intermetallic TiWPt₂Al₄ (Pmm2) / DFT-r2SCAN / lattice parameter a 3.864 Å / b lattice parameter 4.016 Å / c 7.814 Å / mass per unit volume 9.996 g/cc / mean nearest-neighbour distance 2.656 Å / shortest Pt–neighbor distance in the first coordination shell 2.613 Å
intermetallic Mg₂RuGa (P6₃/mmc) / TM / enthalpy of formation -0.14 eV/atom
TiMo2Co (Imm2), spins 90° spiral / DFT (LDA) / D(E) averaged from about 0.4 eV below to about 0.4 eV above EF 1.082 states/eV per atom / maximum local spin moment 0.859 μB / energy relative to the state initialized with parallel spins -2.596 meV per Co atom
intermetallic Ni₂CuSn (Fm3̄m), under uniaxial strain of +1% in the [110] direction / DFT-PBEsol / D(E) averaged from about 0.2 eV below to about 0.2 eV above EF 0.545 states/eV per atom / average electron speed at the Fermi level 6.135 10⁵ m/s / strain-induced change in total energy 0.174 meV per atom / uniaxial stress (tension positive) 0.261 GPa
Cs₂K₃AuO₂Te (P4̄m2) / DFT (LDA) / average electron effective mass 1.03 m0
FeSi2C6P6 (P-31m) / rVV10 (remark: without LO-TO splitting) / highest phonon wavenumber at q = 0 (without LO–TO splitting) 1223 cm⁻¹
strontium calcium magnesium oxide Sr₃CaMg₄O₈ (Pm) / DFT-r2SCAN / average volume per atom 12.9 Å³ per atom
Ge₅S₄Se₆ (P3m1) / r2SCAN+D3(BJ) / D(E) averaged from about 0.4 eV below to about 0.4 eV above EF 0.133 states/eV per atom
SrPbZrVO6 (F-43m) / TPSS (remark: doubtful: it includes the strain energy of another functional's geometry) / enthalpy of formation -2.63 eV/atom
KRbNaHoF₆ (F4̄3m) / DFT-PBEsol / maximum local spin moment 3.856 μB
CaMoMnP2 (I-4m2) / MS-PBEl / net spin moment 0.54 μB/atom
Ti3Pt2NiSi3 (P3m1) / AK13 (remark: doubtful) / mh* (harmonic average over directions) 0.979 m0